## Au (space group Fm-3m), (111) surface, 11.7 Å film
PBE+SOC results
mean density of states in a window of roughly ±0.2 eV centred on E$_F$: 0.321 states/eV per atom